## tetragonal PtNb7 in I4/mmm, no. 139
PBEsol results
cell volume per atom: 17.1 Å³ per atom